Calculated properties

Crystal	System	Theory	Remark	q (E_VBM ≤ E_F ≤ E_CBM, In0.5Ga0.5As) [e]
2 H added to a regular As-As bond near the interface of Al2O3 on the As-terminated (001) face of In0.5Ga0.5As	interface 2: In0.5Ga0.5As(001)/Al2O3, lower In0.5Ga0.5As face, As termination, 1.2 Å into In0.5Ga0.5As	HSE06	one site in one model; shallow levels aren't counted	0.00